DFT results

Within PBEsol ΔSCF on r2SCAN+rVV10 geometries, an O atom (bonded to C and Hf; one of 3 alike) of intact adsorbed Hf(OMe)4 on CH₃-functionalized a-SiO₂ with 4.1 Si-CH₃ sites per nm² (coverage 0.69 per nm²) (remark: its lab check passed, but had no case like this; one small patch, and a learned potential made the glass) is found to have an O 1s BE (vs. E_vac of the adsorbate-free surface, one-point calibration to experiment) of 536.54 eV and an O 1s relative binding energy (substrate line set to zero) of -0.76 eV. Within PBEsol ΔSCF on r2SCAN+rVV10 geometries, an O atom (in C2H6HfO2; bonded to C and Hf, and to Hf of the surface) of the adsorbed product of the step O-H* + O-Hf(OMe)3* → (O)2Hf(OMe)2* + MeOH (earlier: Hf(OMe)4 monomer binds at O-H and loses OMe as MeOH) on hydroxylated monoclinic HfO2(-111), with 2.3 terminal OH and 2.3 bridging OH per nm² (coverage 0.76 per nm²) (remark: its lab check passed, but had no case like this; the product may have lower forms) is found to have an O 1s BE (vs. E_vac of the adsorbate-free surface, one-point calibration to experiment) of 536.53 eV and an O 1s relative binding energy (substrate line set to zero) of 1.18 eV.